formula  space group  functional  result
Pd3Ga2  R-3m  r²SCAN  Pd 4d orbital occupancy per atom 9.3; occupied Pd 4d band centre relative to E_F -3.31 eV; Ga 4s orbital occupancy per atom 1.1; occupied Ga 4s band centre relative to E_F -7.13 eV; Ga 4p orbital occupancy per atom 2.1; occupied Ga 4p band centre relative to E_F -4.11 eV
Tl3BiBr6  P21/c  r2SCAN+rVV10  Tl 6s orbital occupancy per atom 2.0; Tl 6s-band center vs. VBM (occupied states) -3.80 eV; Tl 6p orbital occupancy per atom 0.8; Bi 6s orbital occupancy per atom 2.0; Bi 6s-band center vs. VBM (occupied states) -9.91 eV; Bi 6p orbital occupancy per atom 2.0
C13H10Br2N2  C2/c  r2SCAN+rVV10  C 2p orbital occupancy per atom 2.7; C 2p-band center vs. VBM (occupied states) -4.24 eV; H 1s orbital occupancy per atom 0.7; H 1s-band center vs. VBM (occupied states) -4.86 eV; N 2p orbital occupancy per atom 3.5; N 2p-band center vs. VBM (occupied states) -2.67 eV
Rb2SrNpTe4  P2/m  r2SCAN+rVV10  Rb 4p orbital occupancy per atom 6.0; Rb 4p-band center vs. VBM (occupied states) -11.01 eV; Np 6d orbital occupancy per atom 2.3; Np 5f orbital occupancy per atom 4.0; Np 5f-band center vs. VBM (occupied states) -1.13 eV; Te 5s orbital occupancy per atom 1.8
C13H16FN5O2S2  P-1  r2SCAN+rVV10  N 2p orbital occupancy per atom 3.5; N 2p-band center vs. VBM (occupied states) -4.52 eV; S 3p orbital occupancy per atom 2.6; S 3p-band center vs. VBM (occupied states) -4.73 eV; F 2p orbital occupancy per atom 5.2; F 2p-band center vs. VBM (occupied states) -6.16 eV
Mg4MnSe5  C2/m  r²SCAN  Mn 3d orbital occupancy per atom 5.3; Mn 3d-band center vs. VBM (occupied states) -2.89 eV; Se 4p orbital occupancy per atom 5.4; Se 4p-band center vs. VBM (occupied states) -2.64 eV
CaMgZn11  C2/m  r²SCAN  Zn 3d orbital occupancy per atom 10; occupied Zn 3d band centre relative to E_F -7.67 eV
Cm2AuP2O  C2/m  r²SCAN  P 3p orbital occupancy per atom 3.7; occupied P 3p band centre relative to E_F -3.72 eV; O 2p orbital occupancy per atom 4.8; occupied O 2p band centre relative to E_F -5.03 eV
AlH7B2P2O13  C2/c  r²SCAN  P 3p orbital occupancy per atom 1.1; P 3p-band center vs. VBM (occupied states) -5.40 eV; O 2p orbital occupancy per atom 5.0; O 2p-band center vs. VBM (occupied states) -3.27 eV
ScZnSi  P63/mmc  r²SCAN  Sc 3d orbital occupancy per atom 2.1; occupied Sc 3d band centre relative to E_F -2.16 eV; Zn 3d orbital occupancy per atom 9.9; occupied Zn 3d band centre relative to E_F -8.03 eV; Si 3p orbital occupancy per atom 3.7; occupied Si 3p band centre relative to E_F -3.11 eV
K3Li3MgI8  R-3m  r2SCAN+rVV10  K 3p orbital occupancy per atom 6.0; K 3p-band center vs. VBM (occupied states) -12.71 eV; I 5p orbital occupancy per atom 5.7; I 5p-band center vs. VBM (occupied states) -1.11 eV
Cd2As3At  C2/c  r2SCAN+rVV10  Cd 4d orbital occupancy per atom 10; Cd 4d-band center vs. VBM (occupied states) -8.54 eV; As 4s orbital occupancy per atom 1.7; As 4s-band center vs. VBM (occupied states) -10.66 eV; As 4p orbital occupancy per atom 3.7; As 4p-band center vs. VBM (occupied states) -2.87 eV